Computed values

With LDA, we obtain for Mn2PdGaN (P4/mmm) (remark: not the ground state) a formation energy of -0.2 eV/atom.
Calculations on Sc4Pb2BaO9 (R-3m) with mBEEF yield a formation energy of -3.0 eV/atom.
Calculations on Bi2Sr2S7 (Imma) with r2SCAN yield a formation energy of -0.8 eV/atom.
With LDA, we obtain for AuPt3 (Cmmm) a formation energy of 0.1 eV/atom.
With N12, we obtain for AgCo2GaTe4 (I-42m) (remark: not the ground state; doubtful) a formation energy of 0.0 eV/atom.
With AM05, we obtain for Pd2RuV (P4/mmm) a formation energy of -0.1 eV/atom.
Calculations on TiS2 (Pa-3) with LDA yield a formation energy of -1.2 eV/atom. When TiS2 (A (low-temperature solid), P-3m1) is measured, the formation enthalpy is -407.1 kJ/mol, or -1.4064 eV/atom (298 K).
Calculations on PdUSb (P63/mmc) with LDA yield a formation energy of -0.4 eV/atom.
Calculations on GaNaSi (P4/nmm) with LDA yield a formation energy of 0.0 eV/atom.
With SevenNet-l3i5 (machine-learned potential), we obtain for GaCaAsO (P63mc) a formation energy of -1.6 eV/atom.
Calculations on InHgPTe (R3m) with SOGGA yield a formation energy of -0.1 eV/atom.
Calculations on NbZnF6 (Fm-3m) with optB86b-vdW yield a formation energy of -2.8 eV/atom.
With r2SCAN, we obtain for Hg2Cd2S3Se (Pmm2) a formation energy of -0.5 eV/atom.
Calculations on TaYN2O (C2/m) with r2SCAN (remark: doubtful: it includes the strain energy of another functional's geometry) yield a formation energy of -2.1 eV/atom.
With TM, we obtain for SnCu8 (I4/mmm) a formation energy of 0.0 eV/atom.
With PBEsol, we obtain for RuCu3Al4 (P4/mmm) a formation energy of -0.4 eV/atom.